crystal	space group	system	theory	remark	result
YCoIn5	P4/mmm	neutral Co vacancy, 28-atom cell	HSEsol	-	density of states within about 0.4 eV of the Fermi level 0.343 states/eV per atom
CuLi4	I4/m	-	HSE06	-	density of states within about 0.4 eV of the Fermi level 0.335 states/eV per atom
intermetallic Mo2RhPt	P4/mmm	neutral B in an interstitial position, 32-atom cell	r2SCAN+rVV10+SOC	-	density of states within about 0.4 eV of the Fermi level 0.679 states/eV per atom
Ru4Mo11MnC8N8	P3m1	-	SCAN+rVV10	-	density of states within about 0.4 eV of the Fermi level 0.525 states/eV per atom
Ti6Ga2N (titanium gallium nitride)	P4/mmm	neutral missing N atom, 36-atom cell	HISS	-	density of states within about 0.4 eV of the Fermi level 0.669 states/eV per atom
intermetallic MoRu6Al5	Immm	-	vdW-DF3-opt2	-	density of states within about 0.4 eV of the Fermi level 0.541 states/eV per atom
Mo3TaS6Se2	P-6m2	substitutional Cl on the Se site, 1 in 8	MS-B86bl	-	density of states within about 0.4 eV of the Fermi level 0.155 states/eV per atom
W3ReS2Se6	Pm	V substituting for W (site 2 of 3), 1 in 6	LDA	-	density of states within about 0.4 eV of the Fermi level 0.286 states/eV per atom
CaIr2SiGe	P4/nmm	neutral Ir-on-Ge antisite, 30-atom cell	r2SCAN+D3(BJ)-ATM	-	density of states within about 0.4 eV of the Fermi level 0.384 states/eV per atom
CsLiHgF6	P312	neutral Li interstitial, 27-atom cell	r2SCAN	doubtful: the cells may differ in a second way, such as a distortion that only some of them made, so their differences needn't come from the stated change	density of states within about 0.4 eV of the Fermi level 0.424 states/eV per atom
Zr3Ta5C8	Cm	neutral C vacancy (site 6 of 8), 48-atom cell	r2SCAN	-	density of states within about 0.4 eV of the Fermi level 0.255 states/eV per atom
ordered Hf0.5Ti0.5CoCuAl	P-4m2	neutral Al-on-Cu antisite, 32-atom cell	rev-vdW-DF2	-	density of states within about 0.4 eV of the Fermi level 0.672 states/eV per atom
intermetallic AuSn3	C2	neutral missing Sn atom (14-fold site), 32-atom cell	PBEsol	-	density of states within about 0.4 eV of the Fermi level 0.433 states/eV per atom
Mg9Si5 (magnesium silicide)	P63/m	substitutional Al on the Si site (site 2 of 3), 1 in 10	optPBE-vdW	-	density of states within about 0.4 eV of the Fermi level 0.217 states/eV per atom
SrHf3As4	P63/mmc	Zr substituting for Hf (site 2 of 2), 1 in 18	r2SCAN	-	density of states within about 0.4 eV of the Fermi level 0.332 states/eV per atom
intermetallic CoAu5In2	Pm	-	HISS	-	density of states within about 0.4 eV of the Fermi level 0.237 states/eV per atom; spin polarisation near the Fermi level -0.19 %; largest spin moment on one atom 1.977 μB
LiWF6 (lithium tungsten fluoride)	Fm-3m	-	PBEsol	-	density of states within about 0.4 eV of the Fermi level 0.978 states/eV per atom
intermetallic Co2Pd	P-62m	neutral missing Co atom (next to 6 Co and 6 Pd), 36-atom cell	optPBE-vdW	-	density of states within about 0.4 eV of the Fermi level 1.060 states/eV per atom; spin polarisation near the Fermi level -72.22 %; net spin moment of the cell 44.99 μB; largest spin moment on one atom 1.857 μB
intermetallic PdNi3Ga3Al	R3	neutral C in an interstitial position, 32-atom cell	r2SCAN+rVV10	-	density of states within about 0.4 eV of the Fermi level 0.240 states/eV per atom
intermetallic NbRu2RhAl2	P4mm	substitutional Ag on the Ru site (14-fold site), 1 in 8	BEEF-vdW	-	density of states within about 0.4 eV of the Fermi level 0.609 states/eV per atom
MgRu2B2 (magnesium ruthenium boride)	P4/mbm	-	optB88-vdW	-	density of states within about 0.4 eV of the Fermi level 0.405 states/eV per atom
delta-tungsten mononitride	P-6m2	-	r2SCAN	-	density of states within about 0.4 eV of the Fermi level 0.508 states/eV per atom
intermetallic V2WRh	P4/mmm	substitutional Ru on the Rh site, 1 in 8	HSE06	-	density of states within about 0.4 eV of the Fermi level 0.771 states/eV per atom
intermetallic Au5Cu3Sn8	P3m1	substitutional Pb on the Sn site (site 6 of 8), 1 in 24	BEEF-vdW	-	density of states within about 0.4 eV of the Fermi level 0.355 states/eV per atom